{"compound": "α-Al2O3", "space_group": "R-3c", "system": "N on O's site next to a vacancy of O, charge +2, spin 1/2, about C1 symmetry, nucleus: Al with 4 O at 1.80 to 1.92 Å and 1 N at 1.92 Å, 1.92 Å from the atom with the most spin", "method": "DD-PBE0 on HSE06 geometries", "remark": "the isotropic part lacks core polarization", "²⁷Al Fermi contact coupling A_iso [MHz]": -20.6, "²⁷Al anisotropic hyperfine constant b (A∥ = a + 2b) [MHz]": 1.30}
{"compound": "AlN (aluminum nitride)", "system": "C interstitial, charge 0, spin 1, about Cs symmetry, nucleus: Al with 3 N at 1.86 to 1.87 Å and 1 C at 1.91 Å, 1.91 Å from the atom with the most spin, mean of 2 alike", "method": "r2SCAN on HSE06 geometries", "remark": "the ground state is unsure; the isotropic part lacks core polarization", "²⁷Al Fermi contact coupling A_iso [MHz]": 77.2, "²⁷Al anisotropic hyperfine constant b (A∥ = a + 2b) [MHz]": 7.83}